HSE run on orthorhombic WLa₂N₄ (Fddd, no. 70), (001) surface, film thickness 13.1 Å finished: IP = 5.57 eV